First-principles data

With PBEsol, we obtain for Cu adatom (single) on Cu(111), top layer Cu_3Mo in composition (remark: the added element's arrangement is assumed) a distance to the nearest Cu atom (at the easiest hop's saddle) of 2.32 Å, a height above the clean surface's outermost atom (at the easiest hop's saddle) of 1.85 Å, a Bader charge (at the easiest hop's saddle) of -0.03 e and a magnitude of its Hirshfeld spin moment (at the easiest hop's saddle) of 0.05 μB.